Calculated properties

Calculations on the lutetium–tungsten complex (Lu_Hf–W_Hf) in monoclinic hafnium oxide (P2_1/c) (charge 0, spin 1/2, about C1 symmetry, nucleus: Hf with 7 O at 2.04 to 2.23 Å, 3.41 Å from the atom with the most spin) with DD-PBE0 on HSE06 geometries (remark: hardly checked against measurements for such a metal; the isotropic part lacks core polarization) yield a Hf-177 isotropic HFCC of 26.8 MHz and a ¹⁷⁷Hf anisotropic hyperfine parameter b (A∥ = a + 2b) of 0.97 MHz.

With DD-RSH-CAM, we obtain for interstitial iron (Fe_i) in fluorite ceria (remark: a lower state may be missing; less sure for a partly filled d or f shell; r2SCAN misplaces the host's 4f levels; a charge may not be stable; this method missed its lab check) a (+4/+5) CTL above the VBM of 0.73 eV, a (+4/+5) CTL below the CBM of 4.40 eV, a (+3/+4) CTL above the VBM of 0.91 eV and a (+3/+4) CTL below the CBM of 4.23 eV.